Calculated properties

DFT-r2SCAN run on CaMnSn in #129 finished: modulus of rigidity (G) = 34 GPa, modulus of elasticity = 83 GPa
DFT-r2SCAN run on Zn3Al in Pm-3m finished: modulus of rigidity (G) = 15 GPa, modulus of elasticity = 42 GPa
DFT-r2SCAN run on Ni₃As₂Se in #194 finished: modulus of rigidity (G) = 47 GPa, modulus of elasticity = 128 GPa
DFT-r2SCAN run on Li₂BaTb₂Sc₂Te₆ in #166 finished: modulus of rigidity (G) = 23 GPa, modulus of elasticity = 59 GPa